Calculated properties

| Formula | Case | Theory | Remark | Result |
|---|---|---|---|---|
| *H2O + *Cl → *HCl + *OH on Ir(111) | - | optB88-vdW//rev-vdW-DF2 | not checked against measurements | energy change of the surface reaction, each species adsorbed on its own 1.34 eV |
| Langmuir–Hinshelwood step Al(CH3)3* + MoO2I2* → Al(CH3)3I* + MoO2I* on Mo(110) | - | RPBE//rev-vdW-DF2 | this method puts whole depositions too far uphill; an adsorbate has partly split; a pose with a barely broken bond is lower; a bond is so stretched that an adsorbate may be little more than its pieces | energy change of the surface reaction, each species adsorbed on its own 0.60 eV |
| CHNH2(ads) → CNH2(ads) + H(ads) on Si-terminated C54-phase TiSi2(111) | - | optB88-vdW//rev-vdW-DF2 | not checked against measurements | energy change of the surface reaction, each species adsorbed on its own 0.35 eV |
| amidinate ligand transfer to the Rh(111) surface (AlH2(Me-amd)* → AlH2* + Me-amd*) | Me-amd: N,N'-dimethylacetamidinate | RPBE//rev-vdW-DF2 | this method puts whole depositions too far uphill; a bond is so stretched that an adsorbate may be little more than its pieces | energy change of the surface reaction, each species adsorbed on its own 1.31 eV |
| 4H-polytype SiC, (0001) surface with bilayer steps, remaining dangling bonds terminated by H | reaction H2O(g) → OH* + H* (dissociative adsorption; OH goes to the Si atom and H to the C atom) at an atom of a step's edge and the lower terrace's nearest (bare C and bare Si), cell cross-section 2.62 nm² parallel to the surface | HSE06-D3(BJ)//r2SCAN+rVV10 | not checked against measurements | overall reaction energy, from the separated reactants to the product -4.77 eV |
| *RuH(PF3)2 → *Ru(PF3)2 + *H over Ru(0001) | - | RPBE//rev-vdW-DF2 | this method puts whole depositions too far uphill; a bond is so stretched that an adsorbate may be little more than its pieces; a ligand is bound by another atom than usual | energy change of the surface reaction, each species adsorbed on its own -0.06 eV |
| clean Si(001)-(2×1) | reaction SiH4(g) → SiH3* + H* (dissociative adsorption) at facing atoms of two dimer rows (bare Si and bare Si), cell cross-section 2.36 nm² parallel to the surface | HSE06-D3(BJ)//r2SCAN+rVV10 | not checked against measurements; a state with two lone dangling bonds may have a lower, spin-polarized form | overall reaction energy, from the separated reactants to the product -2.06 eV |
| organosilicate glass (SiCOH) with CH3/Si = 1 (Si22C22O33H66 model) | reaction Si-CH3 + HCl → Si-Cl + CH4 of one molecule with one Si-CH3 bond, mean from a sample of 3 typical bonds | rev-vdW-DF2 on r2SCAN+rVV10 geometries | the same calculation in r2SCAN+rVV10 missed its lab check on reaction energies; the glass is a bond-switching model | net reaction energy (zero at infinitely separated molecule and glass, byproduct evolved as free gas, exothermic negative) -1.04 eV |